Calculated properties

According to GGA-PBEsol, a neutral O vacancy (V_{O}) (site 5 of 6) in HfZr3O8 (space group Pmm2) (supercell size: 24 atoms) has a greatest distance moved by any host atom of 0.100 Å.
According to rev-vdW-DF2, Br incorporated on the Te sublattice (Br_{Te}) in W2S3Te (space group Pmn2_1) (1 out of 4) has a ΔE_sub of 0.3 eV.
According to GGA-PBEsol, Ge incorporated on the Al sublattice (Ge_{Al}) in a sheet of AlCl3 (Ge doping level: 12.5%) has a net spin magnetisation per cell of 1 Bohr magnetons and a max. atomic spin moment m_s of 0.264 Bohr magnetons.
At the r²SCAN level, a sheet of r-BN (space group R3m) (4 layers) (remark: doubtful) shows a valence band maximum below the vacuum level of 6.1 eV.
At the GGA-PBEsol level, Ta4Mo2SiCN4 (space group Imm2) shows a calculated bandgap energy of 0.0 eV.
According to GGA-PBEsol, InAlSb2 (space group R3m) has a lattice parameter a of 4.480 Å and a cell parameter along the c axis of 21.94 Å.
At the PBE+D3(BJ) level, AlBP2 (space group Pmc21) shows a directionally averaged hole effective mass (harmonic mean) of 0.400 m_0.
At the PBE+D3(BJ) level, a nanosheet of Sb2GaP2As (space group Cm) (2-layer stack) shows a cleavage energy of 0.5 J m-2.